Calculated properties

Calculations on Co5Pd13Sn2 (P4/mmm) with GGA-PBE yield a mass density of 10.70 g/cm^3, a formation energy ΔE_cp relative to the most competing phases of 69 meV/atom, a cohesive energy of 4.13 eV atom⁻¹ and a D(E_F) of 0.95 per eV per atom.
With r2SCAN+rVV10, we obtain for GdSb2O4Cl (P4/mmm) an average volume per atom of 15.7 Å³ per atom.
Calculations on beta-GaO(OH) (#31) with r2SCAN+D4 yield a calculated smallest direct gap of 4.20 eV. Experiment gives GaO(OH) (α, orthorhombic, Pnma) an optical gap of 5.27 eV (direct allowed, sol-gel film on quartz annealed at 300 C, UV-VIS absorption).
With r2SCAN+U, we obtain for Cs2CrO3 (Cmcm) a highest magnetic moment on any atom of 1.42 μB, a saturation magnetization of 0.00 T and an energetic preference for ferromagnetism over the lowest-lying alternative ordering of -69 meV per magnetic atom.